compound, symmetry, method, volume [Å³/atom]
Co5Al6, Immm, MACE-MPA-0 (machine-learned potential), 12.4
Sr₂AgZn, "P4/mmm, no. 123", SevenNet-l3i5 (machine-learned potential), 30.9
Ba₃MoO₆, "C2/m, no. 12", PET-OMat-S (machine-learned potential), 17.5
Sr₂SiGeH₁₂, "R-3m, no. 166", DFT (r2SCAN), 10.0
Rb2ZrBr6, Fm-3m, DFT (LDA), 30.2
MgAgCl₃, "P2₁/m, no. 11", DFT (PBEsol), 23.2
CoGe2, I4/mcm, DFT (PBEsol), 13.5
TiRh₃In₂, "P4/mmm, no. 123", MACE-MPA-0 (machine-learned potential), 16.4
B₈P₂As₂Bi₃Sb, "Pm, no. 6", PET-OMAD-S (machine-learned potential), 15.9
BaCaY₄O₈, "F-43m, no. 216", SevenNet-0 (machine-learned potential), 17.3
Ca₃PdIn₃Sn₂, "P-62m, no. 189", SevenNet-l3i5 (machine-learned potential), 26.0
La2Fe2CSi2, C2/m, DFT (PBEsol), 17.1